Computed values

compound  space group  case  functional  remark  result
hydroxylated monoclinic HfO2(-111), with 2.3 terminal OH and 2.3 bridging OH per nm²  -  surface Hf atom (bonded to 6 O, and to F of the adsorbate; 1.6 Å below the adsorbate-free surface's top heavy atom; one of 2 alike) beside intact adsorbed ClF3, coverage 0.76 per nm²  r²SCAN on r²SCAN+rVV10 geometries  partly dissociated, with a bond stretched by over 18%; at best metastable, as a reacted form is lower  ground-state QTAIM charge of Hf 2.68 e; Bader atomic charge q(Hf) in the core-hole final state, hole charge counted 2.84 e; full span of initial-state Hf 4f7/2 XPS shifts within the set of like atoms (highest − lowest) 0.07 eV
NH₂/NH-terminated β-Si₃N₄(101̄0) with 4.5 NH₂ nm⁻² and 4.5 NH nm⁻²  -  Hf atom (in C6H18HfN3; bonded to 3 N, and to 2 N of the surface) of the adsorbed product of the step N-H* + Hf(NMe2)4 → N-Hf(NMe2)3* + HNMe2, coverage 0.76 × 10¹⁴ cm⁻²  r²SCAN on r²SCAN+rVV10 geometries  the product may have lower forms  ground-state QTAIM charge of Hf 2.40 e; Bader atomic charge q(Hf) in the core-hole final state, hole charge counted 2.41 e; Bader electron gain ΔN of the adsorbate in response to core ionization (overestimates the transferred charge) 0.29
ordered Hf₀.₅Zr₀.₅O₂  Pc  vacancy-Y pair (VO–YZr), polar orthorhombic phase, Hf and Zr in alternate (001) planes, charge +1, on the O site with 2 Zr at 2.04 to 2.16 Å and 1 Hf at 2.13 Å, atom: Hf with 6 O at 2.02 to 2.16 Å, 2.4 Å from the defect  r2SCAN  -  Hf Bader charge q (ground state) 2.60 e; Bader charge difference Δq of Hf (defective minus pristine crystal) -0.06 e
α-cristobalite SiO₂ (101) with silanol number α_OH = 4.9 nm⁻² (single silanols)  -  Hf atom (in C12H29HfN3; bonded to 3 N, and to 2 O of the surface) of the adsorbed product of the step O-Hf(NEt2)3* + H → O-Hf(NEt2)2(NEtCHMe)* + H2 (earlier: Hf(NEt2)4 binds at O-H and loses NEt2 as HNEt2), coverage 0.61 × 10¹⁴ cm⁻²  r²SCAN on r²SCAN+rVV10 geometries  the product may have lower forms  ground-state QTAIM charge of Hf 2.44 e; Bader atomic charge q(Hf) in the core-hole final state, hole charge counted 2.39 e; ground-state spin moment on the hafnium atom 0.09 μ_B; spin magnetic moment localised on the hafnium site with the core-level vacancy present 0.42 μ_B; Bader electron gain ΔN of the adsorbate in response to core ionization (overestimates the transferred charge) 0.22
amorphous HfO2 between TiN(001) electrodes with 5.2 more O per nm²  -  Hf atom (bonded to 6 O at 1.96 to 2.20 Å and 1 N at 2.57 Å; 2.1 Å from the defect's centre; 2.5 Å into the amorphous HfO2 from the electrode's outer plane) at an O vacancy (2.1 Å into the amorphous HfO2 from the electrode's outer plane) in a stack  r2SCAN  one small model of the interface; the stack has a lower, rebuilt form; includes a wider rearrangement of the stack; atoms move off their sites  ground-state QTAIM charge of Hf 2.68 e; electron gain on the core-hole atom in bands within about 1 eV of the Fermi level 0.17